Task: estimate the r²SCAN result for Al₂CO (Pna2₁).
Answer: vibrational free energy (50 K) 89 meV/atom, vibrational free energy (100 K) 88 meV/atom, vibrational free energy (200 K) 84 meV/atom, vibrational free energy (298 K) 74 meV/atom, vibrational free energy (600 K) 13 meV/atom and vibrational free energy (1000 K) -122 meV/atom

Q: What does r²SCAN give for Nb₅N₆ (P6₃/mcm)?
A: The vibrational free energy (50 K) is 73 meV/atom, the vibrational free energy (100 K) is 72 meV/atom, the vibrational free energy (200 K) is 65 meV/atom, the vibrational free energy (298 K) is 51 meV/atom, the vibrational free energy (600 K) is -25 meV/atom and the vibrational free energy (1000 K) is -182 meV/atom.

Task: estimate the r²SCAN result for Rb₂ScSi₄O₁₀F (I4/m).
Answer: vibrational free energy (50 K) 84 meV/atom, vibrational free energy (100 K) 82 meV/atom, vibrational free energy (200 K) 73 meV/atom, vibrational free energy (298 K) 56 meV/atom, vibrational free energy (600 K) -27 meV/atom and vibrational free energy (1000 K) -189 meV/atom

Q: What does r²SCAN give for HP2-SiS₂?
A: The vibrational free energy (50 K) is 56 meV/atom, the vibrational free energy (100 K) is 54 meV/atom, the vibrational free energy (200 K) is 42 meV/atom, the vibrational free energy (298 K) is 22 meV/atom, the vibrational free energy (600 K) is -79 meV/atom and the vibrational free energy (1000 K) is -268 meV/atom.

Task: estimate the r2SCAN+U result for CaMn(SeO₄)₂ (I-4m2).
Answer: vibrational free energy (50 K) 71 meV/atom, vibrational free energy (100 K) 68 meV/atom, vibrational free energy (200 K) 57 meV/atom, vibrational free energy (298 K) 39 meV/atom, vibrational free energy (600 K) -53 meV/atom and vibrational free energy (1000 K) -229 meV/atom

Q: What does r²SCAN give for Cu₂Sc₂Ge₄O₁₃ (P2₁/m)?
A: The vibrational free energy (50 K) is 74 meV/atom, the vibrational free energy (100 K) is 72 meV/atom, the vibrational free energy (200 K) is 63 meV/atom, the vibrational free energy (298 K) is 47 meV/atom, the vibrational free energy (600 K) is -36 meV/atom and the vibrational free energy (1000 K) is -200 meV/atom.

Q: What does r2SCAN+rVV10 give for MgGa₂S₄ (R-3m)?
A: The vibrational free energy (50 K) is 44 meV/atom, the vibrational free energy (100 K) is 41 meV/atom, the vibrational free energy (200 K) is 27 meV/atom, the vibrational free energy (298 K) is 4 meV/atom, the vibrational free energy (600 K) is -107 meV/atom and the vibrational free energy (1000 K) is -313 meV/atom.

Task: estimate the r2SCAN+rVV10 result for NdSBr (P2₁/c).
Answer: vibrational free energy (50 K) 27 meV/atom, vibrational free energy (100 K) 21 meV/atom, vibrational free energy (200 K) -2 meV/atom, vibrational free energy (298 K) -36 meV/atom, vibrational free energy (600 K) -184 meV/atom and vibrational free energy (1000 K) -440 meV/atom